hexagonal-diamond Ge, (11-20)-oriented surface, 12.0 Å film with H-terminated surfaces; hybrid DFT (HSE06); conduction band minimum below the vacuum level 3.3 eV